Calculated properties

Calculations on AlN(0001) with a 3/4 ratio of F to top-layer Al, after replacement of 4.0 N per nm² with 3 F per N (cell area 1.00 nm²) with r²SCAN+rVV10 (remark: a rebuilt layer, which a real surface needn't reach; the polar slab has an unscreened field) yield a mean Bader charge (added F bonded to 2 Al) of -0.90 e and a mean F-Al bond length (added F bonded to 2 Al) of 1.852 Å.